{"formula": "Ag₄Al₃(100)", "sg": "Immm", "case": "7.6 Å film", "xc": "r2SCAN+SOC", "density of electronic states g(E) within roughly 0.2 eV on either side of the Fermi level [states/eV per atom]": 0.289}
{"formula": "Na₂PdH₆", "sg": "Fm3̄m", "xc": "hybrid DFT (HSE06)", "atomic volume [Å^3/atom]": 10.8}
{"formula": "ordered CdSe₀.₅Te₀.₅", "sg": "Pmm2", "case": "neutral vacancy on the Cd sublattice (V_Cd) (site 1 of 6), 24-atom cell, from the pure elements", "xc": "DFT-LDA", "E_form [eV]": 3.16}
{"formula": "Hf₃RhCo₂(100)", "sg": "Cmmm", "case": "9.0 Å film", "xc": "DFT (r2SCAN)", "vacuum work function [eV]": 3.97}
{"formula": "Na₃CrO₄(100)", "sg": "I4̄2m", "case": "12.5 Å film", "xc": "r2SCAN+rVV10", "remark": "doubtful: it includes the strain energy of another functional's geometry", "surface energy γ [J/m2]": 0.78}
{"formula": "WV2O6", "sg": "P42/mnm", "case": "(100) surface, 7.0 Å film", "xc": "HSE12s", "remark": "doubtful: the run may have ended in a false, metastable or unconverged electronic or spin state", "conduction band minimum below the vacuum level [eV]": 6.74}
{"formula": "Ge₂SbSe₃", "sg": "P1̄", "case": "neutral vacancy on the Ge sublattice (V_Ge) (3-fold site), 36-atom cell", "xc": "DFT-LDA", "density of electronic states g(E) within roughly 0.4 eV on either side of the Fermi level [states/eV per atom]": 0.309}
{"formula": "Cd₄Zn₂SeTe₅", "sg": "P1", "case": "Ag replacing Cd (Ag_Cd) (site 3 of 4), 1 in 8", "xc": "DFT (r2SCAN)", "lattice parameter a [Å]": 4.379, "length of lattice vector b [Å]": 7.371, "c-axis lattice parameter [Å]": 11.89, "mean distance between the dopant and its 4 nearest neighbours [Å]": 2.791, "ΔV_atom/V_atom [%]": -1.244}
{"formula": "Rh2CoAl3", "sg": "P4/mmm", "case": "neutral Rh-on-Co antisite, 24-atom cell, from the pure elements", "xc": "DFT (r2SCAN)", "E_form [eV]": -1.16}
{"formula": "Ba2SrCaS4", "sg": "P2/m", "xc": "PET-MAD-S 1.6 (machine-learned potential)", "Voigt–Reuss–Hill shear modulus [GPa]": 31.89, "VRH Young's modulus [GPa]": 79.06, "highest zone-center phonon frequency of the computed cell [1/cm]": 253.2, "Poisson's ratio (Voigt–Reuss–Hill average)": 0.239, "aggregate compressional wave velocity V_P [km/s]": 4.961, "polycrystalline transverse sound velocity [km/s]": 2.904}
{"formula": "D019 WCo₃", "sg": "P6₃/mmc", "case": "Y replacing W (Y_W), 1 in 6", "xc": "SevenNet-l3i5 (machine-learned potential)", "ΔE_sub [eV]": 0.50}
{"formula": "Be₂CuGaS₄", "sg": "I4̄2m", "xc": "DFT (PBEsol)", "harmonic mean of the directional hole effective masses [mₑ]": 0.549, "Voigt–Reuss–Hill shear modulus [GPa]": 49.27, "VRH Young's modulus [GPa]": 125.6, "second-order elastic constant C11 [GPa]": 135.1, "second-order elastic constant C12 [GPa]": 68.41, "second-order elastic constant C13 [GPa]": 71.87}
{"formula": "Ta₄IrCo", "sg": "P4/mcc", "xc": "PET-OMat-S (machine-learned potential)", "remark": "without LO-TO splitting", "ω_max(Γ) [1/cm]": 285}
{"formula": "Zr₅In₂Sn", "sg": "I4/mcm", "case": "Ge replacing In (Ge_In), 1 in 8", "xc": "DFT (r2SCAN)", "density of electronic states g(E) within roughly 0.4 eV on either side of the Fermi level [states/eV per atom]": 1.005}
{"formula": "MgLaNO(100)", "sg": "Pca2₁", "case": "5.7 Å film", "xc": "AM05", "remark": "doubtful: it includes the strain energy of another functional's geometry", "surface energy γ [J/m2]": 0.75}
{"formula": "Ca₂TiRh₄As₃", "sg": "P4̄m2", "case": "neutral interstitial Ca (Caᵢ), 30-atom cell, from the pure elements", "xc": "DFT (PBEsol)", "E_form [eV]": 2.94}
{"formula": "In₃Al₃PAs₅", "sg": "P1", "case": "neutral interstitial Al (Alᵢ), 36-atom cell", "xc": "DFT (r2SCAN)", "max. displacement of host atoms [Å]": 0.217}
{"formula": "CuCdBi", "sg": "F4̄3m", "xc": "DFT (PBEsol)", "density of electronic states g(E) within roughly 0.4 eV on either side of the Fermi level [states/eV per atom]": 0.341}
{"formula": "A15 Mo₃Sn", "sg": "Pm3̄n", "case": "Lu replacing Mo (Lu_Mo), 1 in 24", "xc": "DFT (r2SCAN)", "density of electronic states g(E) within roughly 0.4 eV on either side of the Fermi level [states/eV per atom]": 0.534}
{"formula": "In₂Ga₂Se₃Te", "sg": "Pm", "case": "isolated sheet, 3 layers", "xc": "HISS", "remark": "doubtful", "valence band maximum below the vacuum level [eV]": 6.33}
{"formula": "Co₂Pt₂NiAl₅", "sg": "Amm2", "xc": "DFT-LDA", "remark": "doubtful: it includes the strain energy of another functional's geometry", "formation energy [eV/atom]": -0.75}
{"formula": "Ba₂RuInO₆", "sg": "Fm3̄m", "case": "N replacing O (N_O), 1 in 18", "xc": "hybrid DFT (HSE06)", "remark": "not the ground state", "calculated largest gap near E_F [eV]": 1.740, "calculated electronic gap between occupied and empty levels [eV]": 1.740, "total spin moment m_s of the cell [μB]": 6, "maximum local spin moment [μB]": 1.812}
{"formula": "InGa4P5", "sg": "R3m", "case": "(11-20) surface, 3.9 Å film", "xc": "DFT (PBEsol)", "valence band maximum below the vacuum level [eV]": 5.56}
{"formula": "PtTa₂S₄Se₂", "case": "isolated sheet", "xc": "DFT (PBEsol)", "density of electronic states g(E) within roughly 0.4 eV on either side of the Fermi level [states/eV per atom]": 0.147}